DFT results

Compound, Theory, "Shortest interfacial Rh–Al bond, adsorbate Rh to surface Al [Å]", Minimum Rh(ads)-Rh(surf) bond distance [Å], "Shortest interfacial P–Rh bond, adsorbate P to surface Rh [Å]", Adsorbate Rh–C bond length [Å], Length of the longest C-C bond within the adsorbed species [Å], Adsorbate C–H bond length [Å]
Rh(CH3CH(CH2)CH3)(PF3)2 on Al/Rh-terminated RhAl(110), rev-vdW-DF2, 2.50, 2.80, 2.91, 2.22, 1.54, 1.15